Calculated properties

Formula  System  Theory  Remark  Mean Born effective charge of O along a [e]  Mean Born effective charge of O along b [e]  Mean Born effective charge of O along c [e]
rutile TiO2 with 4 Zn for Ti and 8 Ta for Ti in 12 formula units  lowest arrangement found, stress-free, space group P42/mnm, the ideal rutile cell's axes a ≤ b  PBEsol on r²SCAN+rVV10 geometries  not checked against measurements  -2.81  -2.81  -3.10